Calculated properties

r²SCAN+rVV10 predicts that HfGe4Bi5 (space group Pca21) has a net magnetic moment μ of 0.00 μB per atom.